Simulation summary

ωB97M-V/SMD//B3LYP-D4 gives NH2O⁻-mediated scission of the Si–As bond in SiH2(OH)–AsH2 in water (Si:As cluster model) (3 further explicit waters, etchant at 1 mol/L, associative path) (remark: this method missed its lab check) a Gibbs energy of the reactant complex relative to the separated reactants (25 °C) of -18.6 kJ/mol, a Gibbs energy of the first transition state relative to the separated reactants (Si-O forms, 25 °C) of 15.7 kJ/mol, a Gibbs energy of the first intermediate relative to the separated reactants (adduct, 25 °C) of -12.2 kJ/mol, a Gibbs energy of the second intermediate relative to the separated reactants (with the bond broken and a new group on the center, 25 °C) of -31.7 kJ/mol, a Gibbs energy of the third transition state relative to the separated reactants (H transfer, 25 °C) of -18.5 kJ/mol and a Gibbs energy of the product complex relative to the separated reactants (25 °C) of -77.1 kJ/mol.
ωB97M-V/C-PCM//B3LYP-D4 gives the oxidation of the Si–Si bond in the silicon cluster model Si(SiH3)F2-SiH3 by HO2⁻ in aqueous solution (2 further explicit waters, etchant at 1 mol/L, multistep oxidation) (remark: this method missed its lab check) a Gibbs energy of the reactant complex relative to the separated reactants (25 °C) of 21.9 kJ/mol, a Gibbs energy of the intermediate relative to the separated reactants (adduct, 25 °C) of -55.3 kJ/mol, a Gibbs energy of the second transition state relative to the separated reactants (Si-O forms, Si-Si breaks, O-O breaks and H transfer, 25 °C) of -25.2 kJ/mol and a Gibbs energy of the product complex relative to the separated reactants (25 °C) of -607.9 kJ/mol.
ωB97M-V/SMD//B3LYP-D4 gives the splitting of the Ge-Ge bond by aqueous F⁻ in the GeH2(GeH3)-GeH3 cluster representing germanium (1 further explicit water, etchant at 1 mol/L, direct path with no adduct) (remark: this method missed its lab check; with so few waters the separated reactants lie too high, so the etchant seems too reactive) a Gibbs energy of the reactant complex relative to the separated reactants (25 °C) of 24.2 kJ/mol, a Gibbs energy of the intermediate relative to the separated reactants (with the bond broken and a new group on the center, 25 °C) of 97.8 kJ/mol, a Gibbs energy of the second transition state relative to the separated reactants (Ge-O forms and H transfer, 25 °C) of 123.1 kJ/mol and a Gibbs energy of the product complex relative to the separated reactants (25 °C) of 46.4 kJ/mol.
LC-ωPBE-D3(BJ)/SMD//B3LYP-D4 predicts that H3O⁺-assisted cleavage of the Si–O bond by H3PO4 in water for the Si(OSiH3)(OH)F-OSiH3 cluster model of SiO2 (3 further explicit waters, etchant at 1 mol/L, its parts already together, associative path) (remark: this method missed its lab check) has a Gibbs energy of the reactant complex relative to the separated reactants (25 °C) of 35.2 kJ/mol, a Gibbs energy of the first transition state relative to the separated reactants (Si-O forms, 25 °C) of 51.2 kJ/mol, a Gibbs energy of the first intermediate relative to the separated reactants (adduct, 25 °C) of 42.0 kJ/mol, a Gibbs energy of the second transition state relative to the separated reactants (H transfer, 25 °C) of 68.6 kJ/mol, a Gibbs energy of the second intermediate relative to the separated reactants (adduct, 25 °C) of 63.4 kJ/mol and a Gibbs energy of the product complex relative to the separated reactants (25 °C) of 33.3 kJ/mol.
r2SCAN-D4/SMD//B3LYP-D4 predicts that aqueous Ti-O scission with H3PO4 as the etching species (Ti(OH)3-OTi(OH)3 cluster for TiO2) (4 further explicit waters, etchant at 1 mol/L, a path on which the metal first binds the new group) (remark: this method missed its lab check; includes the metal's uptake of water; the metal may hold too few waters; forms with a further bridge, which can be much lower, were left out) has a Gibbs energy of the reactant complex relative to the separated reactants (25 °C) of -32.8 kJ/mol, a Gibbs energy of the first transition state relative to the separated reactants (Ti-O forms, 25 °C) of -22.1 kJ/mol, a Gibbs energy of the intermediate relative to the separated reactants (with the bond whole and a new group other than water on the metal, 25 °C) of -47.8 kJ/mol, a Gibbs energy of the second transition state relative to the separated reactants (Ti-O breaks, 25 °C) of 2.5 kJ/mol and a Gibbs energy of the product complex relative to the separated reactants (25 °C) of -13.7 kJ/mol.
ωB97M-V/C-PCM//B3LYP-D4 predicts that the aqueous oxidation of the Si-B bond of SiH2(OH)-BH3⁻ (a cluster model of boron-doped silicon) by ClO⁻ (3 further explicit waters, etchant at 1 mol/L, one-step oxidation) (remark: this method missed its lab check; continuum solvation is poor at so high a charge) has a Gibbs energy of the reactant complex relative to the separated reactants (25 °C) of 28.2 kJ/mol, a Gibbs energy of the transition state relative to the separated reactants (Si-O forms, B-O forms, Si-B breaks and O-Cl breaks, 25 °C) of 85.6 kJ/mol and a Gibbs energy of the product complex relative to the separated reactants (25 °C) of -454.0 kJ/mol.
LC-ωPBE-D3(BJ)/SMD//B3LYP-D4 gives the aqueous cleavage of the Si-O bond of SiF3-OSiF3 (a cluster model of SiO2) by water (helped by H3PO4) (3 further explicit waters, etchant at 1 mol/L, associative path) (remark: this method missed its lab check) a Gibbs energy of the reactant complex relative to the separated reactants (25 °C) of 27.4 kJ/mol, a Gibbs energy of the first transition state relative to the separated reactants (Si-O forms, 25 °C) of 34.7 kJ/mol, a Gibbs energy of the first intermediate relative to the separated reactants (adduct, 25 °C) of -0.9 kJ/mol, a Gibbs energy of the second intermediate relative to the separated reactants (adduct, 25 °C) of -1.2 kJ/mol, a Gibbs energy of the third transition state relative to the separated reactants (Si-O breaks and H transfer, 25 °C) of 15.9 kJ/mol and a Gibbs energy of the product complex relative to the separated reactants (25 °C) of 10.8 kJ/mol.
ωB97M-V/C-PCM//B3LYP-D4 gives the aqueous-phase hydrolysis of the Ta-O linkage by water in the TaO(OH)2-OTaO(OH)2 cluster representing Ta2O5 (3 further explicit waters, in pure water, hydrolysis) (remark: this method missed its lab check; includes the metal's uptake of water; the metal may hold too few waters; forms with a further bridge, which can be much lower, were left out) a Gibbs energy of the reactant complex relative to the separated reactants (25 °C) of -144.1 kJ/mol and a Gibbs energy of the transition state relative to the separated reactants (Ta-O breaks and H transfer, 25 °C) of -75.4 kJ/mol.